Crystal & Space group & Method & Result \\
\hline
SrNdIO6 & P-31c & r2SCAN shifted to the HSE06 gap & refractive index for 589 nm light polarised normal to the c axis 1.86; refractive index n$_{c}$ at 589 nm 1.76 \\
Rh$_{2}$Pd$_{2}$Pt & Cmcm, No. 63 & r2SCAN meta-GGA & bulk modulus 233 GPa \\
LaCo$_{2}$Al$_{5}$ & Immm, No. 71 & r2SCAN meta-GGA & mean imaginary part of the interband dielectric function from 800 to 2500 nm 31 \\
Mg$_{3}$Pd$_{4}$Si & I4/mmm, No. 139 & r2SCAN meta-GGA & reflectivity (450 nm) 33 %; reflectivity (550 nm) 51 %; reflectivity (633 nm) 69 %; reflectivity (650 nm) 72 % \\
LaPd$_{3}$Ga & Imma, No. 74 & r2SCAN meta-GGA & 4s-projected electron count per Ga site in the occupied bands 1.2; centre of gravity of the occupied Ga 4s states with respect to the Fermi energy -7.10 eV; 4p-projected electron count per Ga site in the occupied bands 2.2; centre of gravity of the occupied Ga 4p states with respect to the Fermi energy -2.92 eV \\
BaLa$_{4}$Cr$_{4}$TiO$_{15}$ & Cmmm, No. 65 & r2SCAN+U & electron effective mass for density of states calculations 7.9 m0; N$_{c}$ at room temperature 5.6e+20 cm⁻³; energy separation to the next conduction band of the same spin 0.12 eV; effective mass of holes 6.0 m0; hole density-of-states effective mass 12 m0; effective valence band density of states (300 K) 1e+21 cm⁻³ \\
NaMnAlF$_{6}$ & P$\bar{3}$1c, No. 163 & r2SCAN+U & 3d-projected electron count per Mn site in the occupied bands 5.1; DOS-weighted average of E − E$_{VBM}$ over occupied Mn 3d states -1.26 eV; 3p-projected electron count per Al site in the occupied bands 0.5; DOS-weighted average of E − E$_{VBM}$ over occupied Al 3p states -5.09 eV; 2p-projected electron count per F site in the occupied bands 5.7; DOS-weighted average of E − E$_{VBM}$ over occupied F 2p states -3.76 eV \\
ScNi$_{2}$RhB & P4/mmm, No. 123 & r2SCAN meta-GGA & normalized volume derivative of the magnetic moment, (V/M)(dM/dV) 5.60; bulk modulus under hydrostatic loading 187 GPa \\
NaTiO$_{2}$ & C2/m, No. 12 & r2SCAN+U & V/N 11 Å3/atom \\
InSn2Bi & I-42d & r2SCAN+rVV10 & unscreened plasma frequency 1.58 eV; v$_{F}$,rms 5.69 ×10⁵ m/s; electrical resistivity times electron MFP 117 ×10⁻¹⁶ Ω m²; minimum unscreened plasma frequency 1.57 eV; max. plasma freq. 1.60 eV; ρλ product along the best axis 116 ×10⁻¹⁶ Ω m² \\
TiMnIrSi & F-43m & r2SCAN meta-GGA & average partial charge on titanium by Bader partitioning 1.44 e; average partial charge on manganese by Bader partitioning 0.00 e; average partial charge on iridium by Bader partitioning -1.81 e; average partial charge on silicon by Bader partitioning 0.37 e \\
EuAlTeO$_{6}$ & P312, No. 149 & r2SCAN meta-GGA & saturation magnetization 0.63 T \\